{"compound": "gaseous Ga(CH3)3", "method": "HSE06-D3(BJ)//r2SCAN+rVV10", "remark": "only r2SCAN+rVV10 has a lab check's verdict", "association energy of two monomers per dimer, negative if bound [eV]": -0.32}
{"compound": "gaseous AlHF2", "method": "r2SCAN+rVV10", "association energy of two monomers per dimer, negative if bound [eV]": -2.13}
{"compound": "gaseous InBr3", "method": "HSE06-D3(BJ)//r2SCAN+rVV10", "remark": "only r2SCAN+rVV10 has a lab check's verdict", "association energy of two monomers per dimer, negative if bound [eV]": -1.22}